Task: estimate the PET-MAD-S 1.6 (machine-learned potential) result for Mn2FeCo (Amm2, No. 38) (-1% biaxial strain in the (001) plane).
Answer: energy relative to the unstrained cell 3.023 meV/atom and mean in-plane stress, positive in tension -4.896 GPa

Task: estimate the optPBE-vdW result for NaScS2 (R-3m, No. 166) (-1.5% uniaxial strain along [11-20]).
Answer: energy relative to the unstrained cell 1.637 meV/atom and uniaxial stress, positive in tension -1.602 GPa

Task: estimate the r2SCAN result for Zr3NiO (Cmcm, No. 63) (+2.25% biaxial strain in the (010) plane).
Answer: energy relative to the unstrained cell 14.43 meV/atom and mean in-plane stress, positive in tension 6.229 GPa

Task: estimate the EAM (force field) result for CuAl6 (I4/mmm) (-0.75% biaxial strain in the (001) plane).
Answer: energy relative to the unstrained cell 0.650 meV/atom and mean in-plane stress, positive in tension -0.926 GPa